First-principles data

Crystal & Method & Remark & Result \\
\hline
MoSeTe/ZrS$_2$ bilayer & r²SCAN+rVV10 with HSE06 band edges & unreliable, as it has next to no gap & ΔE$_c$ (MoSeTe relative to ZrS$_2$) 1.217 eV \\
TaPd$_3$/CdZnTe$_2$(001) & r²SCAN with HSE06 band edges & this method failed its lab check & Schottky barrier height for electrons 0.89 eV; Schottky barrier height for holes 0.59 eV \\
TaAl3 on Si(111) & r²SCAN with HSE06 band edges & this method failed its lab check & Schottky barrier height for electrons 0.57 eV; Schottky barrier height for holes 0.55 eV \\
IrO$_2$(110)/1L antimonene junction & r²SCAN+rVV10 & the sheet didn't stay whole & unrelaxed work of adhesion 2.449 J/m^2; interfacial spacing 1.489 Å; work function Φ of the contact 5.982 eV; vacuum level shift on adding the 2D layer -1.749 eV \\
Cs(111) [Im-3m] on top of Fe$_2$O$_3$(0001) [R-3c] & r²SCAN+rVV10 & this method failed a lab check: work of separation & work of separation W$_{sep}$ 1.68 J/m^2 \\
zinc blende-type BN(110) covered by Ag(001) & r²SCAN+rVV10 & - & interfacial separation 2.48 Å \\
C49-TiSi2 on AlAs(001) & r²SCAN with HSE06 band edges & this method failed a lab check: a barrier's change between two contacts on one III–V crystal; this method failed a lab check: a barrier's change between two nitrides or other such compounds on Si or Ge & Schottky barrier height for electrons 1.04 eV; Schottky barrier height for holes 0.96 eV \\
Y$_5$Ge$_3$/CdZnTe$_2$(110) & r2SCAN & - & interfacial energy γ -0.70 J/m^2 \\